DFT results

tetragonal Hg3BeSe4 [#121] was studied in evGW0 from r²SCAN, where its smallest direct gap from eigenvalue self-consistent GW0 equals 0.81 eV. rhombohedral Ca3SnSe4 [#166] (temperature: 600, bands: hse06, carriers: holes, doping: 19) was studied in strained cells' stresses (r²SCAN+rVV10), where its AMSET input longitudinal modulus equals 100 GPa. Within HSE, zinc blende BePo is found to have a heat of formation of -0.2 eV atom⁻¹. Within r²SCAN, orthorhombic ZrFeIr [#74] is found to have a ρ_calc of 11.83 g/cm^3, an energy relative to competing phases of 22 meV per atom, an E_coh of 6.45 eV atom⁻¹ and a Fermi-level density of states of 0.54 per eV per atom.